First-principles data

1. ScNbMn2Si2 in P-62m: r2SCAN meta-GGA ρ 5.48 g/cc, energy relative to competing phases 32 meV/atom, cohesion energy 4.99 eV/atom, density of states at the Fermi level 0.60 per eV per atom
2. NaLiPdO2 in Imm2: r2SCAN+rVV10 ρ 4.65 g/cc, energy relative to competing phases 59 meV/atom, cohesion energy 3.90 eV/atom
3. Y7Au2Te2 in Imm2: DFT (PBE) ρ 6.79 g/cc, energy relative to competing phases -8 meV/atom, cohesion energy 4.53 eV/atom, density of states at the Fermi level 1.03 per eV per atom
4. RbCoCl3 in P63/mmc: r2SCAN+U+rVV10 ρ 3.36 g/cc, energy relative to competing phases -14 meV/atom
5. Cs3OI in P63/mmc: r2SCAN+rVV10 ρ 4.62 g/cc, energy relative to competing phases -63 meV/atom, cohesion energy 2.83 eV/atom
6. NaCuSe2 in I-4m2: HSE06 hybrid DFT ρ 4.68 g/cc, energy relative to competing phases 72 meV/atom
7. ScCdIn2 in P4/mmm: r2SCAN meta-GGA ρ 7.32 g/cc, cohesion energy 2.87 eV/atom, density of states at the Fermi level 0.33 per eV per atom
8. FeTlAs in Cmme: r2SCAN+rVV10 ρ 8.47 g/cc, cohesion energy 3.51 eV/atom, density of states at the Fermi level 0.08 per eV per atom
9. Co5H in I4/m: r2SCAN meta-GGA ρ 8.69 g/cc, energy relative to competing phases 67 meV/atom, cohesion energy 4.26 eV/atom, density of states at the Fermi level 0.67 per eV per atom
10. KMnVO4 in Pc: r2SCAN+U ρ 2.63 g/cc
11. Sc2Cu2Be15 in R-3m: r2SCAN meta-GGA ρ 3.13 g/cc, energy relative to competing phases 5 meV/atom, cohesion energy 4.02 eV/atom, density of states at the Fermi level 0.36 per eV per atom
12. CuCo2Mn3O8 in P-1: r2SCAN meta-GGA ρ 5.46 g/cc, energy relative to competing phases 43 meV/atom, cohesion energy 4.91 eV/atom, density of states at the Fermi level 0.09 per eV per atom